r²SCAN+rVV10 predicts that Cs2RbYBr6 in P2_1/c, No. 14 has a volume of 40.4 Å³ per atom.

PBE gives LuZrHgGa2 in P42/mnm a density of 9.86 g/cm³, an energy above competing phases of 67 meV/atom, a cohesive energy of 3.62 eV/atom and a states at Fermi level of 0.53 per eV per atom.